Simulation summary

Compound; System; Method; Remark; Principal ²⁷Al hyperfine value (smallest in size) [MHz]; Principal ²⁷Al hyperfine value (middle in size) [MHz]; Principal ²⁷Al hyperfine value (largest in size) [MHz]
2H-AlN; boron–carbon complex (B_Al–C_N), charge 0, spin 1/2, about C1 symmetry, nucleus: Al with 3 N at 1.87 to 1.88 Å and 1 C at 2.10 Å, 2.1 Å from the atom with the most spin; HSE06 hybrid DFT; the isotropic part lacks core polarization; 47.5; 48.1; 99.9